## Mg2NiPt (I4/mmm)
r2SCAN results
density: 8.59 g/cm³
energy above the convex hull of competing phases: 34 meV/atom
energy of cohesion: 3.97 eV per atom
electronic density of states at the Fermi level N(EF): 0.24 per eV per atom

## KPd5As3 (Cmcm, No. 63)
r2SCAN results
density: 7.84 g/cm³
energy above the convex hull of competing phases: -19 meV/atom
energy of cohesion: 3.81 eV per atom
electronic density of states at the Fermi level N(EF): 0.44 per eV per atom

## K2Fe3U2O10 (P1)
r2SCAN+U results
density: 5.90 g/cm³
energy above the convex hull of competing phases: 106 meV/atom

## cubic perovskite CsCdBr3 (Pm-3m)
r2SCAN+rVV10 results
density: 4.86 g/cm³
energy of cohesion: 2.79 eV per atom
experiment: CsCdBr3 (hexagonal, P63/mmc): density = 4.77 g/cm³

## NaBaAs (P-62m, No. 189)
r2SCAN+rVV10 results
density: 4.37 g/cm³
energy above the convex hull of competing phases: -77 meV/atom
energy of cohesion: 3.22 eV per atom

## SiB4S4 (I-4, No. 82)
r2SCAN results
density: 2.77 g/cm³
energy of cohesion: 4.89 eV per atom

## SmPdPb (P-62m, No. 189)
PBE results
density: 10.72 g/cm³
energy above the convex hull of competing phases: -48 meV/atom
electronic density of states at the Fermi level N(EF): 0.45 per eV per atom

## Cd4MnSe5 (I-4)
r2SCAN+rVV10 results
density: 5.40 g/cm³
energy above the convex hull of competing phases: 9 meV/atom
energy of cohesion: 2.99 eV per atom

## W2NiBe2Si (Cmcm)
r2SCAN results
density: 11.64 g/cm³
energy above the convex hull of competing phases: -78 meV/atom
energy of cohesion: 5.91 eV per atom
electronic density of states at the Fermi level N(EF): 0.22 per eV per atom

## BaReO3 (C2/m, No. 12)
r2SCAN results
density: 7.18 g/cm³
energy above the convex hull of competing phases: -14 meV/atom
energy of cohesion: 5.93 eV per atom

## OsSbAs (P21/c, No. 14)
r2SCAN results
density: 11.09 g/cm³
energy above the convex hull of competing phases: 27 meV/atom
energy of cohesion: 4.66 eV per atom

## RbMoReAs2 (Amm2)
r2SCAN results
density: 5.98 g/cm³
energy above the convex hull of competing phases: -25 meV/atom
energy of cohesion: 4.32 eV per atom

## O1-cobalt(IV) oxide
r2SCAN results
density: 4.92 g/cm³
energy of cohesion: 4.47 eV per atom

## ReMn (Pm-3m)
r2SCAN results
density: 14.71 g/cm³
energy above the convex hull of competing phases: 80 meV/atom
energy of cohesion: 5.31 eV per atom
electronic density of states at the Fermi level N(EF): 0.69 per eV per atom

## pyrochlore yttrium dititanate (Fd-3m, No. 227)
r2SCAN results
density: 4.98 g/cm³
energy above the convex hull of competing phases: 9 meV/atom
energy of cohesion: 7.05 eV per atom
experiment: density = 5030 kg/m³

## LaCo5H3 (Amm2, No. 38)
r2SCAN results
density: 7.46 g/cm³
energy above the convex hull of competing phases: 258 meV/atom
energy of cohesion: 3.89 eV per atom
electronic density of states at the Fermi level N(EF): 0.51 per eV per atom